According to r²SCAN+rVV10, Ba5Zn3O [P4/nmm] has a formation energy from the elements of -0.72 eV atom⁻¹.
According to HSE, WReON3H2 [Pm] has a calculated direct band gap of 2.88 eV.
According to r²SCAN, the Zr-Pt-Cd compound Zr6PtCd [F4132] has a G of 48 GPa and an E of 127 GPa.
At the r²SCAN+rVV10 level, the (111) facet of calcium chloride (CaCl2) [Pa-3] shows a surface energy per unit area of 0.39 J m⁻².
According to r²SCAN, CaGe4 (calcium germanide) [P-3m1] has a ρ_calc of 4.67 g/cc, a cohesive energy (E_coh) of 3.80 eV atom⁻¹ and a density of states at the Fermi level of 0.071 per eV per atom.
At the r²SCAN+rVV10 level, ordered Sn0.75Si0.25S2 [C2/m] shows a magnetization M of 0.00 μ_B/atom.
At the r²SCAN level, Ca5ZnO6 (calcium zinc oxide) [C2/m] shows a magnetization M of 0.00 μ_B/atom.
At the r²SCAN level, La4Ni14Br (lanthanum nickel bromide) [Cmmm] shows a ρ_calc of 7.45 g/cc, a signed distance to the hull of all other phases (positive above) of 84 meV per atom, a cohesive energy (E_coh) of 4.64 eV atom⁻¹ and a density of states at the Fermi level of 0.61 per eV per atom.
At the r²SCAN level, the (001) surface of Co3SnBi [Pnma] (remark: on (001), next to Co, at a higher saddle than the lowest, with the bond at 1.77 Å) shows an energy of the CO2 dissociation transition state with the r2SCAN functional of 1.05 eV.
At the G₀W₀@r²SCAN level, tetragonal barium cyanamide shows a calculated electronic energy gap E_g in the G0W0 approximation of 4.68 eV.
At the r²SCAN level, the (110) surface of Nb5Pd4Au6 [P42/n] shows a work function φ of 4.53 eV.
At the r²SCAN+U+rVV10 level, Co4O9Te2 [P-3] shows a mean atomic volume of 12.0 Å3/atom.
At the TDDFT on the F centre (PBE0, in an embedded cluster) level, rock-salt quicklime [Fm-3m] shows a TDDFT ⟨E_abs⟩ of the F center of 3.79 eV, a lowest F-center absorption energy (TDDFT) of 3.79 eV and a TD-DFT splitting of the F-centre absorption band of 0.00 eV.
At the HSE06 (on a learned potential's structures, which DFT didn't relax again where its forces were small, with any size correction from that potential's own relaxations, and in HSE06's lattice) level, rubidium lead fluoride (RbPbF3) [Pnma] (ion: F, by: vacancy, directions: 3) (remark: here with no correction for the supercell's size) shows a F vacancy migration barrier for 3D diffusion (HSE06) of 0.18 eV.
According to r²SCAN+rVV10, Ga2Ge2Li2Se3Si8 [P-3m1] has a magnetization M of 0.00 μ_B/atom.
According to HSE, alpha-Ga4GeO8 has a formation energy from the elements of -1.90 eV atom⁻¹.
According to r²SCAN, the (101) surface of Na3GaO2(O2) [P-1] has a surface energy per unit area of 0.50 J m⁻².
At the HSE06, as a correction to r²SCAN level, the (10-1) surface of Hg2InGa2AlS8 [C2] shows an IP (HSE06) of 7.54 eV and a HSE06 electron affinity of 4.92 eV.
According to HSE, SnB4O7 [P-1] has a calculated direct band gap of 4.37 eV.
At the r²SCAN, against HSE06's band edges level, H_{i} in As16B2Be7Si7 [P-4] shows a defect acceptor level above the valence band edge of 0.89 eV, a min(E_T − E_V, E_C − E_T) for the deepest defect level of 0.63 eV and a formation energy of H_i⁺ at the VBM of 1.53 eV.
According to r²SCAN, AlCsSi4Te10 [I-4] has a ρ_calc of 3.45 g/cc, a signed distance to the hull of all other phases (positive above) of 14 meV per atom and a cohesive energy (E_coh) of 3.17 eV atom⁻¹.
According to r²SCAN, Pd5PtSnSi2 [Pm] has a B_0 of 174 GPa.
According to r²SCAN, the (011) facet of WCoSi (tungsten cobalt silicide) [Ama2] (spin polarization neglected) has a surface energy per unit area of 2.91 J m⁻².
According to r²SCAN+rVV10, Ag_{i} in Mg4HfTe6 (magnesium hafnium telluride) [P-31m] has an Ag-induced change in net cell magnetic moment (one atom added) of 0.00 μB.